Relaxed structures from a DFT study of HNMe2 adsorbed on Si(100)-(2×1), with one Br on each dimer atom

They can include metastable forms and reference structures, such as a clean host or a free molecule. Learned potentials proposed many of the starting structures, and made any amorphous part.

A slab (Br8C2H23NSi56), relaxed in r2SCAN+rVV10 with the first 32 atoms held:
90
Lattice="10.8715 0 0 0 10.8715 0 0 0 32" pbc="T T F"
H 0.806 0.806 5.004
H 6.24 0.804 5
H 1.912 1.912 5.004
H 7.349 1.914 5
H 3.524 3.524 5.004
H 8.958 3.522 5
H 4.63 4.63 5.004
H 10.067 4.632 5
H 0.804 6.24 5
H 6.242 6.242 5.004
H 1.914 7.349 5
H 7.348 7.348 5.004
H 3.522 8.958 5
H 8.959 8.959 5.004
H 4.632 10.067 5
H 10.066 10.066 5.004
Si 0 0 5.927
Si 5.436 0 5.927
Si 2.718 2.718 5.927
Si 8.154 2.718 5.927
Si 0 5.436 5.927
Si 5.436 5.436 5.927
Si 2.718 8.154 5.927
Si 8.154 8.154 5.927
Si 4.077 1.359 7.286
Si 9.513 1.359 7.286
Si 1.359 4.077 7.286
Si 6.795 4.077 7.286
Si 4.077 6.795 7.286
Si 9.513 6.795 7.286
Si 1.359 9.513 7.286
Si 6.795 9.513 7.286
Si 8.132 0.022 8.643
Si 5.458 2.696 8.643
Si 10.85 2.74 8.643
Si 8.176 5.414 8.643
Si 2.696 5.458 8.643
Si 0.022 8.132 8.643
Si 5.414 8.176 8.643
Si 2.74 10.85 8.643
Si 1.36 1.36 9.922
Si 4.077 4.077 9.921
Si 6.795 6.795 9.922
Si 9.513 9.513 9.921
Si 6.795 1.36 10.078
Si 9.513 4.077 10.078
Si 1.358 6.794 10.078
Si 4.077 9.513 10.077
Si 0 0 11.242
Si 2.718 2.719 11.243
Si 5.436 5.436 11.242
Si 8.154 8.154 11.244
Si 5.436 0 11.474
Si 8.154 2.719 11.475
Si 0 5.436 11.477
Si 2.717 8.153 11.474
Si 9.58 1.295 12.724
Si 4.01 1.423 12.724
Si 1.424 4.01 12.726
Si 6.731 4.145 12.724
Si 4.143 6.729 12.722
Si 9.446 6.86 12.727
Si 6.858 9.445 12.724
Si 1.293 9.579 12.723
Si 2.215 0.501 13.936
Si 0.508 2.21 13.937
Si 4.93 3.224 13.927
Si 3.222 4.933 13.933
Si 7.646 5.944 13.937
Si 5.936 7.651 13.936
Si 10.368 8.659 13.934
Si 8.659 10.367 13.927
Br 8.153 0.015 16.032
Br 5.449 2.72 16.032
Br 10.868 2.725 16.037
Br 2.712 5.45 16.031
Br 8.161 5.433 16.037
Br 0.011 8.149 16.033
Br 5.397 8.192 16.021
Br 2.755 10.834 16.021
H 5.489 0.061 17.457
N 5.221 10.668 18.399
H 3.855 1.38 18.511
H 6.802 9.298 18.517
C 4.673 0.951 19.09
C 6.373 10.118 19.094
H 5.417 1.744 19.281
H 7.167 10.86 19.286
H 4.274 0.635 20.056
H 6.054 9.721 20.06

A slab (Br8C2H23NSi56), relaxed in r2SCAN+rVV10 with the first 32 atoms held:
90
Lattice="10.8715 0 0 0 10.8715 0 0 0 32" pbc="T T F"
H 0.806 0.806 5.004
H 6.24 0.804 5
H 1.912 1.912 5.004
H 7.349 1.914 5
H 3.524 3.524 5.004
H 8.958 3.522 5
H 4.63 4.63 5.004
H 10.067 4.632 5
H 0.804 6.24 5
H 6.242 6.242 5.004
H 1.914 7.349 5
H 7.348 7.348 5.004
H 3.522 8.958 5
H 8.959 8.959 5.004
H 4.632 10.067 5
H 10.066 10.066 5.004
Si 0 0 5.927
Si 5.436 0 5.927
Si 2.718 2.718 5.927
Si 8.154 2.718 5.927
Si 0 5.436 5.927
Si 5.436 5.436 5.927
Si 2.718 8.154 5.927
Si 8.154 8.154 5.927
Si 4.077 1.359 7.286
Si 9.513 1.359 7.286
Si 1.359 4.077 7.286
Si 6.795 4.077 7.286
Si 4.077 6.795 7.286
Si 9.513 6.795 7.286
Si 1.359 9.513 7.286
Si 6.795 9.513 7.286
Si 8.132 0.022 8.643
Si 5.458 2.696 8.643
Si 10.85 2.74 8.643
Si 8.176 5.414 8.643
Si 2.696 5.457 8.643
Si 0.022 8.132 8.643
Si 5.414 8.176 8.643
Si 2.74 10.85 8.643
Si 1.359 1.359 9.923
Si 4.077 4.077 9.922
Si 6.794 6.794 9.921
Si 9.513 9.513 9.921
Si 6.795 1.359 10.078
Si 9.513 4.077 10.078
Si 1.359 6.795 10.078
Si 4.077 9.513 10.078
Si 0 0 11.244
Si 2.718 2.718 11.245
Si 5.436 5.436 11.243
Si 8.153 8.154 11.241
Si 5.436 0 11.475
Si 8.154 2.718 11.475
Si 0.001 5.435 11.475
Si 2.718 8.153 11.475
Si 9.579 1.294 12.726
Si 4.011 1.424 12.726
Si 1.425 4.011 12.728
Si 6.729 4.141 12.724
Si 4.142 6.729 12.725
Si 9.447 6.86 12.72
Si 6.861 9.447 12.722
Si 1.294 9.579 12.724
Si 2.214 0.504 13.936
Si 0.505 2.212 13.936
Si 4.932 3.222 13.936
Si 3.224 4.931 13.936
Si 7.648 5.942 13.928
Si 5.94 7.65 13.933
Si 10.365 8.659 13.928
Si 8.657 10.368 13.934
Br 5.454 2.704 16.031
Br 10.855 2.725 16.034
Br 8.166 5.431 16.029
Br 2.711 5.452 16.034
Br 0.003 8.141 16.03
Br 5.448 8.17 16.035
Br 2.732 10.853 16.031
Br 8.137 10.858 16.036
H 8.091 8.202 17.628
N 7.965 8.329 18.627
H 6.61 6.736 18.699
H 9.565 9.675 18.698
H 8.258 6.277 19.189
C 7.505 7.085 19.217
H 10.015 8.026 19.191
C 9.211 8.783 19.216
H 7.246 7.256 20.265
H 9.041 9.044 20.264

A slab (Br8C2H23NSi56), relaxed in r2SCAN+rVV10 with the first 32 atoms held:
90
Lattice="10.8715 0 0 0 10.8715 0 0 0 32" pbc="T T F"
H 0.806 0.806 5.004
H 6.24 0.804 5
H 1.912 1.912 5.004
H 7.349 1.914 5
H 3.524 3.524 5.004
H 8.958 3.522 5
H 4.63 4.63 5.004
H 10.067 4.632 5
H 0.804 6.24 5
H 6.242 6.242 5.004
H 1.914 7.349 5
H 7.348 7.348 5.004
H 3.522 8.958 5
H 8.959 8.959 5.004
H 4.632 10.067 5
H 10.066 10.066 5.004
Si 0 0 5.927
Si 5.436 0 5.927
Si 2.718 2.718 5.927
Si 8.154 2.718 5.927
Si 0 5.436 5.927
Si 5.436 5.436 5.927
Si 2.718 8.154 5.927
Si 8.154 8.154 5.927
Si 4.077 1.359 7.286
Si 9.513 1.359 7.286
Si 1.359 4.077 7.286
Si 6.795 4.077 7.286
Si 4.077 6.795 7.286
Si 9.513 6.795 7.286
Si 1.359 9.513 7.286
Si 6.795 9.513 7.286
Si 8.132 0.022 8.643
Si 5.458 2.696 8.643
Si 10.85 2.74 8.643
Si 8.176 5.414 8.643
Si 2.696 5.458 8.643
Si 0.022 8.132 8.643
Si 5.414 8.176 8.643
Si 2.74 10.85 8.643
Si 1.359 1.36 9.921
Si 4.077 4.077 9.922
Si 6.795 6.795 9.921
Si 9.512 9.513 9.922
Si 6.795 1.359 10.078
Si 9.512 4.077 10.078
Si 1.359 6.795 10.077
Si 4.078 9.514 10.078
Si 0 0.001 11.242
Si 2.718 2.718 11.244
Si 5.436 5.436 11.242
Si 8.153 8.154 11.243
Si 5.436 0.001 11.477
Si 8.153 2.718 11.475
Si 0 5.436 11.474
Si 2.719 8.155 11.474
Si 9.577 1.293 12.725
Si 4.012 1.427 12.727
Si 1.427 4.014 12.724
Si 6.727 4.142 12.724
Si 4.143 6.73 12.722
Si 9.449 6.863 12.723
Si 6.862 9.448 12.726
Si 1.293 9.58 12.722
Si 2.213 0.505 13.934
Si 0.506 2.214 13.929
Si 4.928 3.227 13.937
Si 3.221 4.937 13.937
Si 7.649 5.942 13.927
Si 5.94 7.65 13.933
Si 10.372 8.658 13.935
Si 8.662 10.364 13.937
Br 8.148 0.003 16.037
Br 5.439 2.711 16.037
Br 10.859 2.72 16.034
Br 8.151 5.423 16.033
Br 2.679 5.475 16.02
Br 0.041 8.115 16.018
Br 5.423 8.16 16.032
Br 2.723 10.86 16.032
H 10.786 5.394 17.466
N 0.194 5.683 18.398
H 1.563 4.103 18.531
H 9.483 7.053 18.5
C 0.753 4.546 19.111
C 9.922 6.25 19.094
H 0.013 3.759 19.334
H 9.132 5.512 19.317
H 10.254 6.674 20.044
H 1.166 4.888 20.063

A slab (Br8C2H23NSi56), relaxed in r2SCAN+rVV10 with the first 32 atoms held:
90
Lattice="10.8715 0 0 0 10.8715 0 0 0 32" pbc="T T F"
H 0.806 0.806 5.004
H 6.24 0.804 5
H 1.912 1.912 5.004
H 7.349 1.914 5
H 3.524 3.524 5.004
H 8.958 3.522 5
H 4.63 4.63 5.004
H 10.067 4.632 5
H 0.804 6.24 5
H 6.242 6.242 5.004
H 1.914 7.349 5
H 7.348 7.348 5.004
H 3.522 8.958 5
H 8.959 8.959 5.004
H 4.632 10.067 5
H 10.066 10.066 5.004
Si 0 0 5.927
Si 5.436 0 5.927
Si 2.718 2.718 5.927
Si 8.154 2.718 5.927
Si 0 5.436 5.927
Si 5.436 5.436 5.927
Si 2.718 8.154 5.927
Si 8.154 8.154 5.927
Si 4.077 1.359 7.286
Si 9.513 1.359 7.286
Si 1.359 4.077 7.286
Si 6.795 4.077 7.286
Si 4.077 6.795 7.286
Si 9.513 6.795 7.286
Si 1.359 9.513 7.286
Si 6.795 9.513 7.286
Si 8.132 0.022 8.643
Si 5.458 2.696 8.643
Si 10.85 2.74 8.643
Si 8.176 5.414 8.642
Si 2.696 5.458 8.643
Si 0.022 8.132 8.643
Si 5.414 8.176 8.643
Si 2.74 10.85 8.643
Si 1.359 1.358 9.922
Si 4.077 4.077 9.922
Si 6.795 6.795 9.921
Si 9.512 9.512 9.922
Si 6.795 1.359 10.077
Si 9.512 4.077 10.077
Si 1.359 6.795 10.077
Si 4.077 9.513 10.077
Si 0 -0.001 11.243
Si 2.718 2.717 11.243
Si 5.436 5.436 11.242
Si 8.153 8.153 11.244
Si 5.436 -0.001 11.475
Si 8.154 2.718 11.474
Si -0.001 5.437 11.474
Si 2.717 8.154 11.474
Si 9.577 1.292 12.724
Si 4.011 1.423 12.723
Si 1.423 4.011 12.722
Si 6.731 4.143 12.723
Si 4.143 6.731 12.723
Si 9.447 6.861 12.726
Si 6.861 9.447 12.725
Si 1.293 9.578 12.725
Si 2.213 0.504 13.933
Si 0.503 2.213 13.931
Si 4.931 3.223 13.928
Si 3.223 4.931 13.927
Si 7.649 5.94 13.935
Si 5.94 7.649 13.935
Si 10.367 8.658 13.936
Si 8.658 10.367 13.935
Br 2.714 0 16.037
Br 8.139 0.015 16.031
Br 5.436 2.715 16.033
Br 10.866 2.715 16.033
Br 2.713 5.436 16.031
Br 8.165 5.419 16.032
Br 0.015 8.139 16.032
Br 5.418 8.166 16.031
H 2.699 2.669 17.614
N 2.563 2.555 18.613
H 1.177 4.119 18.642
H 4.178 1.232 18.728
H 2.809 4.622 19.144
C 3.811 2.134 19.222
H 4.605 2.9 19.184
C 2.073 3.799 19.176
H 1.803 3.641 20.223
H 3.637 1.893 20.274
